DFT results

When orthorhombic Sr2PdPtAl4 (space group Amm2) is calculated with DFT (r2SCAN), the color coordinate L* is 75, the colour parameter a* is 7, the color parameter b* is 9 and the C* (CIELAB color) is 11.
We ran r2SCAN+rVV10 on monoclinic La4GeAs2S (space group P2/m) and found that its color coordinate L* is 61, its colour parameter a* is 4, its color parameter b* is -2 and its C* (CIELAB color) is 4.
When monoclinic Ca4Cu (space group C2/m) is calculated with DFT (r2SCAN), the color coordinate L* is 89, the colour parameter a* is -2, the color parameter b* is 11 and the C* (CIELAB color) is 11.
When tetragonal La2PdGa3Ge4 (space group P-4m2) is calculated with DFT (r2SCAN), the color coordinate L* is 82, the colour parameter a* is 0.00, the color parameter b* is 1 and the C* (CIELAB color) is 1.
When trigonal RbAcAu2Sb2 (space group P-3m1) is calculated with r2SCAN+rVV10, the color coordinate L* is 66, the colour parameter a* is 12, the color parameter b* is -3 and the C* (CIELAB color) is 12.
We ran DFT (r2SCAN) on tetragonal Sr2Y2Si2O (space group I4/mmm) and found that its color coordinate L* is 68, its colour parameter a* is -1, its color parameter b* is -8 and its C* (CIELAB color) is 8.
We ran DFT (r2SCAN) on tetragonal MgHf2Ga2 (space group P4/mbm) and found that its color coordinate L* is 79, its colour parameter a* is 1, its color parameter b* is 6 and its C* (CIELAB color) is 6.
We ran DFT (r2SCAN) on rhombohedral Zr2Zn2C (space group R-3m) and found that its color coordinate L* is 82, its colour parameter a* is 1, its color parameter b* is 4 and its C* (CIELAB color) is 4.
We ran DFT (r2SCAN) on YSc2NiCu2Al3 (space group Amm2) and found that its color coordinate L* is 77, its colour parameter a* is 2, its color parameter b* is -1 and its C* (CIELAB color) is 2.
When tetragonal ScCo2As2 (space group P4/nmm) is calculated with DFT (r2SCAN), the color coordinate L* is 77, the colour parameter a* is -2, the color parameter b* is 3 and the C* (CIELAB color) is 4.
We ran DFT (r2SCAN) on Rh4GaSb (space group Cmcm) and found that its color coordinate L* is 84, its colour parameter a* is -2, its color parameter b* is 4 and its C* (CIELAB color) is 5.
We ran DFT (r2SCAN) on hexagonal Ti2SiN (space group P6_3/mmc) and found that its color coordinate L* is 77, its colour parameter a* is -3, its color parameter b* is 1 and its C* (CIELAB color) is 3.
When tetragonal CaRu2Sb2 (space group I4/mmm) is calculated with DFT (r2SCAN), the color coordinate L* is 73, the colour parameter a* is -1, the color parameter b* is 8 and the C* (CIELAB color) is 8.
We ran DFT (r2SCAN) on Y5Ru2In2 (space group Cmce) and found that its color coordinate L* is 79, its colour parameter a* is 1, its color parameter b* is 3 and its C* (CIELAB color) is 4.
When monoclinic Zr6P5 (space group C2/m) is calculated with DFT (r2SCAN), the color coordinate L* is 79, the colour parameter a* is 0.00, the color parameter b* is 12 and the C* (CIELAB color) is 12.
When trigonal In2Ga7 (space group P-31m) is calculated with DFT (r2SCAN), the color coordinate L* is 92, the colour parameter a* is -2, the color parameter b* is -3 and the C* (CIELAB color) is 4.